SevenNet-l3i5 (machine-learned potential) gives MgZn2Te3 in I-4m2 a formation energy of -0.6 eV/atom.
MGGAC gives AuPTe in No. 8 (-2.4% [010] uniaxial strain) (remark: doubtful) a mean Fermi velocity of 6.896 10⁵ m/s.
DFT (r2SCAN) predicts that In4Al3P5As2 in No. 160 (+3% axial strain along [11-20] at fixed cross-section) has a calculated band gap of 1.2 eV.
HSE06+D3(BJ) gives CH8N4O4S in No. 2 (external pressure of 1 GPa) a calculated smallest direct gap of 7.075 eV.